Simulation summary

At the r2SCAN ΔSCF on r2SCAN+rVV10 geometries level, an O atom (in ClMoO2; bonded to Mo) of the adsorbed product of the step MoO2Cl2 → MoO2Cl* + Cl* on bare GaN(101̄0) surface (θ = 1.01 nm⁻²) (remark: not checked against measurements; the product may have lower forms) shows an initial-state part of the O 1s shift (relative to O bonded to Mo in gaseous MoO2Cl2) of -0.28 eV. At the transition-state theory on rev-vdW-DF2//r2SCAN+rVV10 level, tricarbonyl(2,3-dimethylbutadiene)ruthenium adsorbed on a full inhibitor layer of aniline (bound by aniline → C6H6N* + ½ H2; 1.9 per nm²) on clean ruthenium (0001) surface (in-plane cell area 1.57 nm²) (remark: not checked against measurements; it binds more strongly between the inhibitors; with estimated vibrations) shows a Arrhenius activation energy of molecular desorption (250 °C) of 0.60 eV, a log10 of the rate constant of molecular desorption in s⁻¹ (150 °C) of 11.3 and a log10 of the rate constant of molecular desorption in s⁻¹ (250 °C) of 12.7. According to r2SCAN+rVV10 in VASP, Hf(OiPr)4 adsorbed on Si(100)-(2×1), with one OH and one H on each dimer, and every OH on the same side of the row (molecularly adsorbed at 0.42 per nm²) (remark: not checked against measurements; counts from the monomer, though the vapour can be largely dimers) has an adsorption energy (negative if bound) of -1.50 eV. At the RPBE-D3//r2SCAN+rVV10 level, iPrOH adsorbed on α-quartz SiO2(0001) with 9.7 geminal silanols per nm² (molecularly adsorbed at 0.70 per nm²) (remark: the same calculation in r2SCAN+rVV10 missed its lab check) shows an adsorption energy (negative if bound) of -0.60 eV. At the transition-state theory on optB88-vdW//r2SCAN+rVV10 level, trimethylgallium adsorbed on a full inhibitor layer of aniline (bound by aniline → C6H6N* + ½ H2; 2.6 per nm²), less one molecule per cell, on clean molybdenum (110) surface (in-plane cell area 1.54 nm²) (remark: not checked against measurements; with estimated vibrations) shows a Arrhenius activation energy of molecular desorption (250 °C) of 1.64 eV, a log10 of the rate constant of molecular desorption in s⁻¹ (150 °C) of -1.2, a log10 of the rate constant of molecular desorption in s⁻¹ (250 °C) of 2.6 and a log10 of the rate constant of molecular desorption in s⁻¹ (350 °C) of 5.1. At the ωB97M-V//r2SCAN+rVV10 level, the etch step HBr(g) → Br (on 1 Ga) + H (on 1 O) (HBr splitting its H-Br bond, starting over Zn and O) on amorphous InGaZnO₄ surface with an OH density of 6.9 nm⁻² (1.16 nm² slab cell) (remark: not checked against measurements; one patch of a glass that a learned potential made; the surface is metastable, as it has a lower form) shows a reaction energy (from the separated reactants to the product) of -1.23 eV. At the CCSD(T)//PBE0-D3(BJ) level, the gas-phase reaction SiH(NMe2)3 + H2O → SiH(NMe2)2(OH) + HNMe2 (remark: not checked against measurements) shows a reaction enthalpy at 298 K of -40.1 kJ/mol. At the DFT-PBEsol level, rutile TiO₂ with 2 Ga_Ti and 1 V_O per 8-f.u. cell (film orientation: (101), in-plane lattice: clamped to IrO₂, space group: P1, configuration: lowest in energy found, axes: ideal rutile cell) (remark: the same calculation in PBEsol on the r2SCAN+rVV10 structure missed its lab check; for one orientation of the dopants) shows an optical permittivity along a of 6.22, an optical permittivity along b of 5.95 and an optical permittivity along c of 6.97.